We ran r²SCAN on PtInAl (space group F-43m) and found that its density is 9.50 g/cm³, its energy above competing phases is 107 meV/atom, its cohesive energy is 4.59 eV/atom and its states at Fermi level is 0.37 per eV per atom.

When CsNaPbF6 (space group F-43m) is calculated with r²SCAN, the density is 4.59 g/cm³, the energy above competing phases is 30 meV/atom and the cohesive energy is 3.68 eV/atom.

We ran r2SCAN+rVV10 on palladium(II) bromide (space group Pnnm) and found that its net magnetic moment is 0.00 μB per atom.

When CaGaN (space group P4/nmm) is calculated with HSE06, the density is 4.28 g/cm³ and the energy above competing phases is 7 meV/atom. In the lab, CaGaN (phase not stated) shows a density of 4.29 g/cm³ (tetragonal).

When LaCuSn3 (space group I4mm) is calculated with r²SCAN, the volume is 25.2 Å³ per atom.

We ran PBEsol on Cu2As (space group P4/nmm) and found that its coherence length without defects is 2487 nm, its product of λ and the phonons' mean square energy is 87 meV², its London penetration depth without defects is 37 nm and its logarithmic mean energy of the phonons that couple is 10.9 meV.

When Hf2PdH2 (space group I4/mmm) is calculated with r²SCAN, the highest vibration at Γ, without the longitudinal shift is 1195 cm⁻¹, the lowest optical vibration is 99 cm⁻¹ and the frequency of H in step with its own copies is 1148 cm⁻¹.

When Li2YIn (space group Fm-3m) is calculated with r²SCAN, the volume is 20.0 Å³ per atom.

When KAg2P (space group I4/mmm) is calculated with r2SCAN+rVV10, the density is 4.51 g/cm³, the energy above competing phases is 91 meV/atom and the cohesive energy is 2.91 eV/atom.

When CsRbCl2 (space group Fm-3m) is calculated with r2SCAN+rVV10, the volume is 31.9 Å³ per atom.

When half-Heusler LiGaSn is calculated with r²SCAN, the density is 4.98 g/cm³, the energy above competing phases is 63 meV/atom, the cohesive energy is 2.81 eV/atom and the states at Fermi level is 0.03 per eV per atom.

We ran HSE06 on NaAlB2O5 (space group P1) and found that its calculated band gap is 6.73 eV.

We ran PBEsol on UIrGa5 (space group P4/mmm) and found that its formation energy is -0.43 eV per atom.

We ran r²SCAN on calcium perrhenate (space group C2/m) and found that its net magnetic moment is 0.00 μB per atom.

When NbNi3 (space group P63/mmc) is calculated with PBEsol, the resistivity at 300 K of a square wire 8 nm wide is 45.1 μΩ cm.

When H2O (space group Pca21) is calculated with r2SCAN+rVV10, the density is 1.64 g/cm³, the energy above competing phases is 6 meV/atom and the cohesive energy is 3.57 eV/atom. Measurements on H2O (hexagonal, P63/mmc) find a cohesive energy of 3.3365 eV per atom (0 K). Measurements on H2O (ice, P63/mmc) find a density of 920 kg/m³ (solid).

When Li2SnSe3 (space group Cc) is calculated with r2SCAN+rVV10 (remark: without LO-TO splitting), the highest zone-center phonon frequency is 391 cm⁻¹.

We ran r2SCAN+rVV10 on NaCu4As2 (space group R-3m) and found that its formation energy is -0.18 eV per atom.

We ran an independent-particle absorption spectrum (r2SCAN+D3, shifted to HSE06's gap) on SrAlSiH (space group P-3m1) and found that its electronic permittivity by independent particles is 12.16, its absorption coefficient at 1310 nm is 3.52 per μm, its spread of the onset of absorption between polarisations is 0.01 eV and its calculated height of the onset of absorption above the band gap is 0.14 eV.

When Pd6Si2P (space group P-62m) is calculated with r2SCAN, from the optical spectrum, the plasma energy of the free electrons is 4.32 eV.

We ran r2SCAN+rVV10 on Ca3Mg2P8 (space group C2/m) and found that its density is 2.62 g/cm³, its energy above competing phases is 48 meV/atom and its cohesive energy is 3.84 eV/atom.

We ran r2SCAN+rVV10 with independent particles and HSE06's gap, at long wavelengths on Sr2Sb2O2S3 (space group C2/c) and found that its long-wave birefringence by independent particles is 0.760 and its long-wave refractive index by independent particles is 2.67.

When Ca4O3 (space group R-3m) is calculated with r2SCAN+rVV10, the net magnetic moment is 0.00 μB per atom.

We ran PBEsol on La2Hg2Cd12Zn3 (space group C2/m) and found that its mean linear thermal expansion at 300 K in the full quasi-harmonic approximation by PBEsol is 27.4 10⁻⁶/K.

When CsCu4S3 (space group P4/mmm) is calculated with r²SCAN, the calculated band gap is 0.00 eV.

When BaCu2P2 (space group I4/mmm) is calculated with r2SCAN+rVV10, the volume is 19.0 Å³ per atom.

When Tl2(OH)Cl (space group P21/m) is calculated with DD-r2SCANH with spin-orbit coupling, the excess of the least direct gap over the band gap by DD-r2SCANH is 0.26 eV.

When YHfF7 (space group P21) is calculated with DD-r2SCANH with spin-orbit coupling, the calculated band gap is 12.83 eV.

We ran r2SCAN+rVV10 on Pb4OSe3 (space group P4/nmm) and found that its hole mass in the heaviest direction is 6.87 mₑ, its holes' distance to the next band at their edge is 0.13 eV, its electrons' least distance to the next band, among the states near their edge is 0.00 eV and its holes' least distance to the next band, among the states near their edge is 0.00 eV.

We ran PBEsol, harmonic on HfRhSb (space group P63mc) (element: Sb) and found that its lowest optical phonon at Γ (negative if imaginary) by PBEsol is 77 cm⁻¹, its highest phonon at Γ without the LO shift by PBEsol is 210 cm⁻¹, its lowest phonon among the waves that double the cell (negative if imaginary) by PBEsol is 52 cm⁻¹, its most imaginary phonon (negative, or 0 if there is none) by PBEsol is 0 cm⁻¹, its top of the phonon spectrum by PBEsol is 215 cm⁻¹ and its mean phonon frequency by PBEsol is 142 cm⁻¹.

When potassium thioantimonate (space group I-43m) is calculated with HSE06, the calculated band gap is 3.36 eV.

We ran PBEsol on TiHg (space group P4/nmm) and found that its formation energy is -0.10 eV per atom.